Computed values

Rb2TeSe2 (No. 36) by r²SCAN+rVV10 -> electric field gradient (EFG) V_zz at tellurium nuclei -93.9 ×10²¹ V/m², asymmetry parameter η of the Te EFG tensor 0.24, electric field gradient (EFG) V_zz at selenium nuclei 48.3 ×10²¹ V/m², asymmetry parameter η of the Se EFG tensor 0.07
HfZrCoAs (P21/m) by r2SCAN -> electric field gradient (EFG) V_zz at hafnium nuclei -9.67 ×10²¹ V/m², asymmetry parameter η of the Hf EFG tensor 0.41, magnitude of the Hf quadrupole coupling constant 788 MHz, highest-frequency Hf NQR line 166 MHz, electric field gradient (EFG) V_zz at zirconium nuclei 2.62 ×10²¹ V/m², asymmetry parameter η of the Zr EFG tensor 0.65